First-principles data

DFT-PBEsol gives the (010) surface plane of LaMoO4 [No. 15] (11.4 Å thick) an electronic density of states near the Fermi level (within about 0.2 eV) of 0.305 states/eV per atom, a spin polarization near the Fermi level of 80.41 % and a largest atomic spin magnetic moment of 0.838 μ_B. PET-OMAD-S (machine-learned potential) gives SnGe7C2 [No. 119] a compression modulus of 87 GPa.